Within r2SCAN+U, double perovskite NiMnIn2O6 is found to have a formation energy of -1.8 eV/atom.